First-principles data

Al11RuY [No. 2], neutral V_Al (next to 8 Al and 2 Ru), 26-atom host supercell, chemical potentials taken from the elemental phases | HSE (remark: doubtful: it includes the strain energy of another functional's geometry) | ΔEf: 0.3 eV
ordered AlAs0.25Sb0.75 [No. 121] | MACE-MPA-0 (machine-learned potential) | elastic stiffness constant C44: 34.60 GPa | ω_max(Γ) of the simulation cell: 300.3 cm-1 | polycrystalline Poisson's ratio ν (Hill average): 0.293 | calculated Vickers hardness (empirical relation): 4.026 GPa | polycrystalline longitudinal sound velocity: 4.742 km s⁻¹ | shear sound speed (polycrystalline): 2.565 km s⁻¹